DFT results

rev-vdW-DF2 gives the reaction Cu(P(CH3)3)(acac)* → Cu(acac)* + P(CH3)3* on Cu(111) (acac: acetylacetonate) a length of the breaking Cu-P bond in the transition state of 2.53 Å, a transition-state imaginary-mode wavenumber with immobile slab atoms, sign dropped of 56 1/cm, a net Bader charge on the adsorbate in the activated complex of 0.02 e and a ΔE_ZPE‡ for the forward reaction of 0.00 eV.